hydroxylated α-cristobalite SiO2(101) (single silanols, 4.9 OH/nm²), N atom (in a molecule with no bond to the surface; bonded to 2 C and Si; one of 2 alike) of intact adsorbed SiH(NMe2)3, coverage 0.61 × 10¹⁴ cm⁻² by r2SCAN+rVV10 → nitrogen–carbon bond length 1.45 angstrom, nitrogen–silicon bond length 1.71 angstrom, height along the surface normal, measured from the adsorbate-free slab's topmost heavy atom 2.6 angstrom